Simulation summary

| formula | space group | functional | electron effective mass [electron masses] | measured |
|---|---|---|---|---|
| CuIn2PS2 | I-4m2 | DFT (r2SCAN) | 0.09 | - |
| Cd<sub>3</sub>ZnSe<sub>4</sub> | No. 121 | r2SCAN+rVV10, without spin-orbit coupling, over all directions | 0.11 | - |
| Ba<sub>2</sub>SrIn<sub>2</sub>O<sub>6</sub> | No. 139 | HSE06 with spin-orbit coupling where it matters, over all directions | 0.36 | - |
| GaSiO<sub>3</sub> | No. 162 | r2SCAN+rVV10 | 0.43 | - |
| yttrium gallium garnet (Y<sub>3</sub>Ga<sub>5</sub>O<sub>12</sub>) | - | HSE06 with spin-orbit coupling where it matters, over all directions | 0.35 | - |
| SrSnS<sub>3</sub> | No. 62 | r2SCAN, without spin-orbit coupling, over all directions | 0.66 | - |
| strontium zinc oxide | No. 62 | r2SCAN+rVV10 | 0.35 | - |
| Ba<sub>6</sub>Al<sub>2</sub>O<sub>8</sub>(O<sub>2</sub>) | No. 87 | HSE06 with spin-orbit coupling where it matters, over all directions | 1.21 | - |
| LiNbO3-type zinc metastannate | No. 161 | HSE06 with spin-orbit coupling where it matters, over all directions | 0.24 | - |
| SrZn<sub>2</sub>As<sub>2</sub> | No. 164 | r2SCAN+rVV10 | 0.17 | - |
| La3GaO6 | Cmc21 | r2SCAN+rVV10 | 0.70 | - |
| Sr<sub>2</sub>NdRuO<sub>6</sub> | No. 12 | r2SCAN+rVV10 | 0.91 | - |
| HgCd<sub>5</sub>O<sub>6</sub> | No. 12 | HSE06 with spin-orbit coupling where it matters, over all directions | 0.15 | - |
| ScAlCO | No. 166 | r2SCAN+rVV10 | 0.51 | - |
| Na<sub>2</sub>TiP<sub>2</sub> | No. 72 | DFT (r2SCAN) | 1.69 | - |
| Sc<sub>2</sub>MoO<sub>6</sub> | No. 136 | r2SCAN+U, without spin-orbit coupling, over all directions | 2.72 | - |
| CuCd<sub>2</sub>InS<sub>4</sub> | No. 121 | r2SCAN, without spin-orbit coupling, over all directions | 0.13 | - |
| CaBiO<sub>2</sub>Cl | No. 11 | r2SCAN+rVV10 | 0.88 | - |
| CaY<sub>2</sub>S<sub>4</sub> | No. 62 | r2SCAN, without spin-orbit coupling, over all directions | 0.60 | - |
| CuTaO<sub>3</sub> | No. 12 | r2SCAN, without spin-orbit coupling, over all directions | 4.12 | - |
| Sr4Zr3TiO12 | P-1 | r2SCAN+rVV10 | 0.87 | - |
| Be2Sn2As3P | C2 | r2SCAN+rVV10, without spin-orbit coupling, over all directions | 0.33 | - |
| cesium magnesium hexacyanoferrate(II) | No. 225 | r2SCAN+rVV10, without spin-orbit coupling, over all directions | 2.06 | - |
| Sr<sub>3</sub>Zr<sub>2</sub>O<sub>7</sub> | No. 139 | HSE06 with spin-orbit coupling where it matters, over all directions | 0.54 | - |
| beta-NaFeO2-type zinc germanium nitride | - | r2SCAN, without spin-orbit coupling, over all directions | 0.21 | - |
| GdBiSe<sub>3</sub> | No. 160 | r2SCAN+rVV10 | 0.41 | - |
| 8H-silicon carbide | - | r2SCAN+rVV10 | 0.39 | SiC (α, wurtzite, P63mc): electron mass = 0.6 m_e |
| wurtzite-derived Mg<sub>2</sub>PN<sub>3</sub> | - | DFT (r2SCAN) | 0.41 | - |
| indium disilicate | No. 12 | HSE06 with spin-orbit coupling where it matters, over all directions | 0.39 | - |
| MgAl<sub>2</sub>GeN<sub>4</sub> | No. 121 | DFT (r2SCAN) | 0.36 | - |
| Sr2GaSbO6 | C2/m | r2SCAN+rVV10 | 0.32 | - |
| Ca<sub>3</sub>MoO<sub>6</sub> | No. 148 | r2SCAN+rVV10 | 2.40 | - |